Crystal  Case  Functional  Remark  Result
a Ga dangling bond (backed by two As and one O) near the interface of Al2O3 on cation-terminated In0.5Ga0.5As(001)  0.5 Å into the In0.5Ga0.5As from interface 2, the lower cation-terminated (001) face of In0.5Ga0.5As against Al2O3, total charge 0, reaction: among the atoms of Ga-H + H′2, a step that breaks In-H and H-H and forms Ga-H, In-O and H-H  r²SCAN+rVV10 + transition-state theory with a kT/h prefactor  one path at one site in one model; a more direct path may be much lower; the reactants have a lower arrangement; not checked against measurements  log10 of the ZPE-corrected forward rate constant in s⁻¹ at 125 °C 9.8; log10 of the ZPE-corrected forward rate constant in s⁻¹ at 400 °C 11.3
near-interface Ge dangling-bond defect backed by one Ge and two Si at SiO2 on relaxed Si0.25Ge0.75(001)  1.4 Å into the Si0.25Ge0.75 from interface 1, total charge 0, reaction: Ge• + HCl → Ge-Cl + H  RPBE + transition-state theory with a kT/h prefactor  one path at one site in one model; the released atom ends up bonded, not free; not checked against measurements  log10 of the ZPE-corrected forward rate constant in s⁻¹ at 125 °C 6.2; log10 of the ZPE-corrected forward rate constant in s⁻¹ at 400 °C 9.2; log10(k_rev/s⁻¹) with zero-point energy correction at 125 °C 2.5; log10(k_rev/s⁻¹) with zero-point energy correction at 400 °C 7.0
Si₂Ge≡Si• centre near the interface of SiO2 on Si0.75Ge0.25(110) pseudomorphically strained to Si  0.8 Å into the Si0.75Ge0.25 from interface 2, total charge 0, reaction: Si• + HF → Si-F + H  r²SCAN + transition-state theory with a kT/h prefactor  one path at one site in one model; the released atom ends up bonded, not free; not checked against measurements  log10 of the ZPE-corrected forward rate constant in s⁻¹ at 125 °C -1.1; log10 of the ZPE-corrected forward rate constant in s⁻¹ at 400 °C 4.8; log10(k_rev/s⁻¹) with zero-point energy correction at 125 °C -2.6; log10(k_rev/s⁻¹) with zero-point energy correction at 400 °C 4.0
regular Al-O bond in the near-interface region of Al2O3 on the (0001) surface of GaN  1.1 Å into the amorphous Al2O3 from interface 2, the N face, (000-1), of GaN against Al2O3, total charge 0, reaction: among the atoms of Al-O + HF, a step that breaks Al-O and O-H and forms Al-O and O-H  HISS + transition-state theory with a kT/h prefactor  one path at one site in one model; a more direct path may be much lower; not checked against measurements  log10 of the ZPE-corrected forward rate constant in s⁻¹ at 125 °C -19.0; log10 of the ZPE-corrected forward rate constant in s⁻¹ at 400 °C -5.7; log10(k_rev/s⁻¹) with zero-point energy correction at 125 °C -13.7; log10(k_rev/s⁻¹) with zero-point energy correction at 400 °C -2.6
threefold-coordinated Si atom bonded to two Si and one O, close to the SiO2/Si(001) interface  1.2 Å into the Si from interface 1, total charge 0, reaction: Si-F + H2O → Si-OH + HF  HSE06 + transition-state theory with a kT/h prefactor  one path at one site in one model; an end point may not be fully relaxed; not checked against measurements  log10 of the ZPE-corrected forward rate constant in s⁻¹ at 125 °C -5.9; log10 of the ZPE-corrected forward rate constant in s⁻¹ at 400 °C 2.0; log10(k_rev/s⁻¹) with zero-point energy correction at 125 °C -0.1; log10(k_rev/s⁻¹) with zero-point energy correction at 400 °C 5.5
regular O atom near the interface of SiO2 on Si0.5Ge0.5(001) strained to Si  0.5 Å into the amorphous SiO2 from interface 1, total charge +1, reaction: H in a bond of the channel → H on the interface's O  HISS + transition-state theory with a kT/h prefactor  one path at one site in one model; the reactants have a lower arrangement; not checked against measurements  log10 of the ZPE-corrected forward rate constant in s⁻¹ at 125 °C -6.5; log10 of the ZPE-corrected forward rate constant in s⁻¹ at 400 °C 1.6